1. CuGaTeS [Cc]: r²SCAN median of the energy distribution of optical transitions 4.227 eV, ΔE$_{mix}$ vs. I$\bar{4}$2d CuGaTe$_2$ and I$\bar{4}$2d CuGaS$_2$ 39.99 meV/atom